{"formula": "bare β-Ga2O3(010)", "case": "surface O atom (bonded to 2 Ga, and to Al of the adsorbate; 0.4 Å above the adsorbate-free surface's top heavy atom) beside reacted AlCl3 (split into AlCl2 (on Ga and O) and Cl (on Ga)), coverage 0.73 per nm²", "xc": "r2SCAN on r2SCAN+rVV10 geometries", "remark": "the surface is metastable, as it has a lower form; other products may be lower", "ground-state QTAIM charge of O [e]": -1.40, "Bader atomic charge q(O) in the core-hole final state, hole charge counted [e]": -0.85}
{"formula": "hexagonal La2O3", "sg": "P-3m1", "case": "Al on La's site next to interstitial H, charge +1, atom: O with 5 La at 2.42 to 2.80 Å, 3.6 Å from the defect", "xc": "r2SCAN", "O Bader charge q (ground state) [e]": -1.41, "defect-induced change in the Bader charge on oxygen [e]": 0.03}